Within r2SCAN, Ag4CaMg2 [I4/mmm] (on the lattice of BaMg2Ag4) (remark: doubtful) is found to have an electronic density of states near the Fermi level (within about 0.2 eV) of 0.353 states/eV per atom.